DFT results

We ran MACE-MPA-0 (machine-learned potential) on cubic Bi1 Co1 Ti1 [F4̄3m] and found that its E_form is -0.3 eV atom⁻¹.